Calculated properties

BH2N(C(CH3)(NCH3))(CH3)* → BHN(C(CH3)(NCH3))(CH3)* + H* on the Ru(10-15) surface | rev-vdW-DF2 | TS B···H distance (bond cleavage): 1.79 Å | absolute value of the transition-state imaginary frequency, frozen slab: 612 cm^-1 | q_Bader(ads) at the TS: -0.69 e | E_ZPE(TS) − E_ZPE(IS): -0.08 eV
the reaction BHF2* → BF2* + H* on W(110) | rev-vdW-DF2 | TS B···H distance (bond cleavage): 1.80 Å | absolute value of the transition-state imaginary frequency, frozen slab: 479 cm^-1 | q_Bader(ads) at the TS: -0.82 e | E_ZPE(TS) − E_ZPE(IS): -0.10 eV
elementary step *BH → *B + *H on Mo(110) | rev-vdW-DF2 | TS B···H distance (bond cleavage): 1.79 Å | absolute value of the transition-state imaginary frequency, frozen slab: 798 cm^-1 | q_Bader(ads) at the TS: -0.90 e | E_ZPE(TS) − E_ZPE(IS): -0.06 eV
the reaction BH3* + F* → BH2* + HF* on Ir(211) | rev-vdW-DF2 (remark: an earlier saddle may be higher) | TS B···H distance (bond cleavage): 1.91 Å | hydrogen-fluorine distance in the activated complex (bond being formed): 1.34 Å | absolute value of the transition-state imaginary frequency, frozen slab: 985 cm^-1 | q_Bader(ads) at the TS: -0.12 e | E_ZPE(TS) − E_ZPE(IS): -0.09 eV